Computed values

With GGA-PBEsol, we obtain for orthorhombic Ba3ZrTi2O9 in Cmm2, No. 35 a formation enthalpy of -3.3 eV per atom.